Calculated properties

Crystal; Symmetry; Case; Functional; Remark; Result
rutile GeO2; -; Vac_Ge-Sb_Ge associate, charge -2, spin 1/2, about C1 symmetry, nucleus: O with 2 Ge at 1.91 Å, with the most spin; DD-PBE0 on HSE06 geometries; -; "Fermi contact hyperfine coupling a_iso of ¹⁷O -56.6 MHz; ¹⁷O anisotropic hfi parameter (A∥ − a)/2 -133 MHz; Voronoi spin population of the atom 0.880 electrons"
H-decorated V_N near the interface between Si3N4 and the polar GaN surfaces; -; 1.2 Å into the amorphous Si3N4 from interface 1, the Ga face, (0001), of GaN against Si3N4; TASK; "one site in one model; a metastable level in HSE06; the passivant doesn't stay bonded at the defect; the same calculation in HSE06 missed its lab check"; defect transition level (+2/+1) above E_V of GaN 1.64 eV
4H-SiC; P63mc; Mg on Si's site next to interstitial O, 4H polytype, charge -1, spin 1/2, on the quasi-cubic site of Si, about Cs symmetry, nucleus: Si with 4 C at 1.81 to 1.88 Å, 1.81 Å from the atom with the most spin, mean of 2 alike; DFT-HSE06; -; "Voronoi spin population of the atom 0.007 electrons; s-orbital spin population in the atom's PAW sphere -0.004 electrons; net p-electron spin within the atom's projector augmented-wave sphere -0.010 electrons; d-projected spin magnetization within the atom's PAW sphere 0.012 electrons"
slab model of the orthorhombic Pbcn HfO2 (111) surface (free-standing, 5 cation layers); -; indexed on a 4.9 × 5.7 × 5.2 Å cell, with 4 H2O taken up on each face per 48 Å² cell; PBEsol on r2SCAN+rVV10 geometries; "the same calculation in r2SCAN+rVV10 missed its lab check; the bare film is only metastable"; reaction energy per H2O taken up by the bare film (negative if exothermic) -1.343 eV
α-cristobalite SiO2(101) with 4.9 single silanols per nm²; -; "Fe atom (in FeHS; bonded to S, and to 2 O of the surface) of the adsorbed product of the step O-Fe(C5H5)* + H2S → O-Fe(SH)* + CpH (earlier: FeCp2 binds at O-H and loses Cp as CpH), coverage 0.61 per nm²"; r2SCAN on r2SCAN+rVV10 geometries; the product may have lower forms; "Fe Bader charge (ground state) 1.23 e; site-resolved Fe spin moment in the electronic ground state 3.49 Bohr magnetons"
amorphous gallium-zinc oxide (5:1 Ga:Zn); -; "O atom (bonded to 3 Ga; 3.92 Å from the defect) at interstitial H (charge -1; as H on metal; nearest metals Ga at 1.6 Å, Ga at 1.6 Å, Ga at 2.9 Å, Ga at 3.0 Å and Ga at 3.3 Å)"; LAK on r2SCAN geometries; "such values missed their lab check; a learned potential made the glass; usually not the lowest form at this charge"; ¹⁷O NMR quadrupolar coupling parameter C_Q 5.15 MHz
amorphous gallium-zinc oxide (2:1 Ga:Zn); -; "O atom (of a hydroxyl; neighbours Zn at 1.91 Å (which has 4 O), Zn at 1.95 Å (4 O), Zn at 2.07 Å (4 O); H at 1.017 Å; 1.02 Å from the defect) at interstitial H (charge +1; as a hydroxyl; nearest metals Zn at 2.2 Å, Zn at 2.4 Å, Zn at 2.5 Å, Ga at 2.7 Å and Zn at 2.9 Å)"; LAK with a full core hole on r2SCAN geometries; "such values missed their lab check; a learned potential made the glass"; "O K-edge absorption onset shift relative to the same atom without the defect 2.27 eV; O K-edge XANES centroid shift (same atom, with defect minus without) 0.93 eV"
amorphous gallium-zinc oxide (1:2 Ga:Zn); -; "Zn atom (bonded to 3 O; to 4 O without the defect; 3.75 Å from the defect) at an O vacancy holding two H (charge 0; as two H on metals; the missing O was bonded to 1 Ga and 3 Zn; nearest metals Zn at 2.0 Å, Ga at 2.2 Å, Zn at 2.3 Å, Zn at 2.3 Å and Ga at 3.3 Å)"; DFT-r2SCAN; "such values missed their lab check; a learned potential made the glass"; "zinc-67 quadrupolar coupling C_Q 55.0 MHz; quadrupole asymmetry parameter η 0.54"
Ti(NMe2)4 adsorbed on GaN(0001), with OH on three in four of the top Ga atoms and H2O on the rest; -; coverage 0.95 per nm², reacted: TiC8H25N4 (with H from the surface, on O); RPBE-D3//r2SCAN+rVV10; "not checked against measurements; the slab has an unscreened polarization field; the surface is metastable, as it has a lower form; other products may be lower"; reactive adsorption energy E_ads vs. gas-phase adsorbate (more negative = stronger binding) -1.21 eV
Al,Ta co-doped antipolar orthorhombic Pbca Hf0.5Zr0.5O2 with 6.25% Al and 6.25% Ta on the cation sites; -; clamped to the polar phase's (001) plane at 0% biaxial strain, in its own lowest orientation, one quasi-random Hf14Zr14Al2Ta2O64 cell; DFT-PBEsol; not checked against measurements; "short lattice constant of the pseudocubic cell 4.969 Å; middle pseudocubic lattice parameter 4.996 Å; length of the longest pseudocubic cell edge 5.243 Å"
clean (0001) surface of β-Si3N4; -; "surface N atom (bonded to 2 Si, and to Zr of the adsorbate; 0.3 Å below the adsorbate-free surface's top heavy atom; one of 3 alike) beside intact adsorbed ZrCp(NMe2)3, coverage 0.67 per nm²"; PBEsol ΔSCF on r2SCAN+rVV10 geometries; "its lab check passed, but had no case like this; the surface is metastable, as it has a lower form; partly dissociated, with a bond stretched by over 18%"; "binding energy E_b of the nitrogen 1s level with respect to the vacuum level of the surface without adsorbates (calibrated to one measured line) 402.18 eV; XPS chemical shift of N 1s from the substrate component -0.63 eV"
rhenium adatom on graphene; -; -; transition-state theory on r2SCAN+rVV10; "this method missed its lab check on barriers; functionals disagree on its spin; the prefactor is assumed, and may be tenfold off; only a scale, as the barrier is under 3 kT"; "jump rate per path along the easiest diffusion direction at 25 °C 6.2e+12 s⁻¹; jump rate per path along the easiest diffusion direction at 100 °C 7.8e+12 s⁻¹; jump rate per path along the easiest diffusion direction at 250 °C 1.1e+13 s⁻¹; jump rate per path along the easiest diffusion direction at 400 °C 1.4e+13 s⁻¹"
GaP; -; point defect Pt_Ga, in its lowest form at each charge; DD-r2SCAN; "the spin is unsure; not checked against measurements"; "(0/-1) CTL above the VBM 1.03 eV; pressure coefficient of the (0/-1) charge transition level with respect to the valence band edge -11 meV/GPa; ∂(E_CBM − ε(0/-1))/∂P -7 meV/GPa"
O diffusion along the Σ11 (113)[1-10] symmetric tilt grain boundary in bcc Mo; -; -; DFT-r2SCAN; this method missed its lab check; ΔE for moving the solute from its most stable bulk Mo site to the segregation site (negative = downhill) -2.50 eV
t-phase HfO2 (space group P42/nmc) with 6.25 cation% Y and 3.12 cation% W; -; stress-free, one quasi-random Hf29Y2WO64 cell; r2SCAN+rVV10; the tetragonal cell is distorted, and is tetragonal only on average; "mean BEC of Y 3.99 e; mean BEC of Hf 5.27 e; mean BEC of W 6.22 e; mean BEC of O -2.61 e"
gaseous GeH3(SiMe3); -; name: (trimethylsilyl)germane; G0W0@ωB97X-D3(BJ)//ωB97X-D3(BJ); not checked against measurements; "IE of occupied level 9, numbered from the top with degenerate levels merged 22.2 eV; IE of occupied level 10, numbered from the top with degenerate levels merged 23.1 eV"
bare W(110); -; "Cl atom (in Cl4W; bonded to W, and to 2 W of the surface) of reacted WCl6 (split into Cl4W (on W) and 2 × Cl (on W)), coverage 0.88 per nm²"; PBEsol ΔSCF on r2SCAN+rVV10 geometries; "its lab check passed, but had no case like this; other products may be lower"; Cl 2p3/2 core-level binding energy (CLBE, Fermi-level reference, aligned to one measured peak) 199.49 eV
hydrolytic cleavage of the indium–arsenic bond of the InAs model compound In(OH)2(H2O)-AsH2 by H3O⁺ in aqueous acid; -; 2 further explicit waters, etchant at 1 mol/L, hydrolysis; ωB97M-V/SMD//B3LYP-D4; "this method missed its lab check; includes the metal's uptake of water; the metal may hold too few waters"; "electronic energy change on forming the reactant complex from the isolated reactants -118.1 kJ/mol; electronic energy of the first transition state relative to the separated reactants (3 H transfers) -0.8 kJ/mol; electronic energy of the intermediate relative to the separated reactants (with the bond whole and no new group other than water on the metal) -63.4 kJ/mol; electronic energy of the second transition state (In–As bond breaking) with respect to the isolated reactants -41.4 kJ/mol; E_el(product complex) − E_el(separated reactants) -52.6 kJ/mol"
amorphous-phase MgAl2O4; -; one Ar atom, at one cell's lowest site, centred 2.61 Å from the nearest atom of the undisturbed glass, closest contact Ar to O 2.78 Å; rev-vdW-DF2 on r2SCAN+rVV10 geometries; "not checked against measurements; a learned potential made the glass"; E(host + dissolved gas) − E(host) − E(free gas) 0.64 eV
HBr/TiO2(110) (rutile, 5.2 molecules nm⁻² adsorbed on the clean surface); -; 1.15 nm² cell; r2SCAN+rVV10; "a rebuilt layer, which a real surface needn't reach; sensitive to the slab's thickness"; "mean Bader charge of added Br bonded to 1 Ti -0.54 e; mean Br-Ti bond length for added Br bonded to 1 Ti 2.580 Å"
the reaction CH3O* → HCHO* + H* on Si-terminated Mo5Si3(110); -; -; harmonic transition-state theory on optB88-vdW//rev-vdW-DF2; the same calculation in rev-vdW-DF2 missed its lab check on barriers; "log₁₀ of the forward rate constant k_f (s⁻¹) at 200 °C -2.6; log₁₀ of the forward rate constant k_f (s⁻¹) at 300 °C 0.1; log₁₀ of the forward rate constant k_f (s⁻¹) at 400 °C 2.0; log10(k_rev/s⁻¹) at 300 °C, per site at unit coverages 0.4"
CuAu-I ordered As2GaIn; P-4m2; H_i-C_As associate, In and Ga in alternate (001) planes (the real alloy is mostly random), charge 0, Cs symmetry, local vibrational mode: the highest of 6, mainly a stretch of C-H; PBEsol at r2SCAN's lattice; the structure may be metastable in r2SCAN; harmonic wavenumber for a supercell of 64 lattice sites with single-k-point sampling 2813 cm^-1
amorphous indium-gallium oxide (1:1 In:Ga); -; "O atom (bonded to 3 In; 3.41 Å from the defect) at an O vacancy holding one H (charge +1; as H on metal; the missing O was bonded to 1 In and 2 Ga; nearest metals Ga at 1.9 Å, Ga at 1.9 Å, In at 2.4 Å, In at 3.4 Å and Ga at 3.5 Å)"; DFT-r2SCAN; "not checked against measurements; a learned potential made the glass; without the cell's charged background, about 0.2 eV higher per unit of positive charge; with the core hole its sign may differ"; "initial-state chemical shift of the O 1s binding energy from its mean in the defect-free film -0.02 eV; initial-state O 1s core-level shift (CLS) from the same atom's binding energy in the pristine structure 0.05 eV"
InGaZnO4; P2/m; N on O's site next to Si on Ga's site, with its cations ordered, on the O site with 2 Ga + 2 Zn neighbours at a mean 2.03 Å, net spin 1 μB at charge +3 and 0 μB at charge +2; DD-r2SCAN; "the pair isn't bound at some charges; such values missed their lab check"; "Franck–Condon relaxation energy in charge state +3 after a vertical transition from charge state +2 1.65 eV; S_HR in charge state +3, from the geometry of charge state +2 51; effective harmonic phonon energy of the q = +3 potential energy curve in the +3/+2 configuration coordinate diagram 29 meV; Franck–Condon relaxation energy in charge state +2 after a vertical transition from charge state +3 1.82 eV; S_HR in charge state +2, from the geometry of charge state +3 49; effective harmonic phonon energy of the q = +2 potential energy curve in the +3/+2 configuration coordinate diagram 34 meV"
(0001)-oriented wurtzite-phase ZnO, surface-hydroxylated to 5.6 bridging OH groups/nm²; -; "surface Zn atom (bonded to 4 O; 1.3 Å below the adsorbate-free surface's top heavy atom; one of 2 alike) beside intact adsorbed Cl2, coverage 0.92 per nm²"; PBEsol ΔSCF on r2SCAN+rVV10 geometries; "its lab check passed, but had no case like this; the slab has an unscreened polarization field; partly dissociated, with a bond stretched by over 18%; the slab's own field lowers the top's lines by roughly 0.2 eV against the substrate's; at best metastable, as a reacted form is lower; a bond of the surface opens"; XPS chemical shift of Zn 2p3/2 from the substrate component 0.50 eV
[WO(C2O4)3]2− in water; -; "pentagonal bipyramidal, singlet, ligand bound by 6 carboxyl O; ligand, in any protonation state: oxalate"; ωB97M-V/SMD//B3LYP-D4 with no outer waters; -; "IAO net charge q(W) 2.13 e; mean intrinsic atomic orbital charge per oxalate ligand -1.20 e; IAO charge on the oxo ligand -0.52 e"
amorphous In-Zn oxide (In:Zn = 1:3); -; "In atom (bonded to 6 O; 4.00 Å from the defect) at an O vacancy holding two H (charge 0; as two H on metals; the missing O was bonded to 3 In and 1 Zn; nearest metals In at 1.7 Å, Zn at 2.3 Å, In at 2.4 Å, In at 2.7 Å and In at 3.6 Å)"; HSE06 on r2SCAN geometries; "such values missed their lab check, which had only other elements; a learned potential made the glass"; nuclear quadrupole interaction constant C_Q(¹¹⁵In) 97 MHz
shorted MIM structure with nickel-terminated NiAl(001) plates and a (001)-oriented P4mm PbZr0.5Ti0.5O3 insulator; -; 16 cation planes thick, ending in (Zr,Ti)O2 below and PbO above, ordered alloy, CsCl-type NiAl strained to fit the film, abrupt single-domain model, at the bottom electrode; spin-polarized r2SCAN+rVV10 on geometries relaxed without spin; "the same calculation in r2SCAN+rVV10 missed its lab check; carriers spilled into the film in r2SCAN+rVV10, so barriers and fields reflect a pinned band edge, not the interface; includes any change in the interface's bonding"; n-type SBH difference between polarization states (away from minus toward the electrode) 1.52 eV
gaseous HfCl3(NH3); -; name: amminetrichlorohafnium; binary-encounter-Bethe (BEB) theory on G0W0 levels//ωB97X-D3(BJ); not checked against measurements; "k_iz (Maxwellian, T_e = 2 eV) 9.2e-16 m³/s; k_iz (Maxwellian, T_e = 3 eV) 5.7e-15 m³/s; k_iz (Maxwellian, T_e = 5 eV) 3.1e-14 m³/s; k_iz (Maxwellian, T_e = 10 eV) 1.5e-13 m³/s"
amorphous In-Ga-Zn-O (In:Ga:Zn = 10:1:1); -; "O atom (bonded to 3 In and 1 Zn; 2.83 Å from the defect) at an O vacancy holding one H (charge +1; as H on metal; the missing O was bonded to 3 In and 1 Ga; nearest metals Ga at 1.8 Å, In at 2.2 Å, In at 2.5 Å, In at 2.8 Å and In at 3.6 Å)"; LAK on r2SCAN geometries; "such values missed their lab check; a learned potential made the glass; the structure isn't a minimum in HSE06"; ¹⁷O NMR quadrupolar coupling parameter C_Q 3.30 MHz
the reaction SiH3Cl* → SiH3* + Cl* on Ni-terminated δ-Ni2Si(100) (axes b < a < c) precovered with 13.4 Si per nm²; -; 1.05 nm² cell; rev-vdW-DF2; -; "r(Si···Cl) of the scissile bond in the transition structure 2.28 Å; imaginary frequency of the transition state (magnitude, rigid slab) 136 cm^-1; net atomic Bader charges summed over the adsorbate in the transition state -0.24 e; ΔE_ZPE‡ for the forward reaction -0.05 eV"
oxygen vacancy (V_O) close to the interface of ZnO(11-20) with amorphous Al2O3; -; 5.5 Å into the ZnO from interface 1, total charge 0, reaction: the O vacancy + H2 → 2 H on its cations; DFT-HSE06; "one path at one site in one model; not checked against measurements"; "E_IS relative to neutral site + H2(g) 1.86 eV; apparent reaction barrier measured from the isolated neutral site and gaseous H2 2.37 eV; final-state energy, E_FS, with the bare neutral site and H2 in the gas phase as the energy zero 0.75 eV"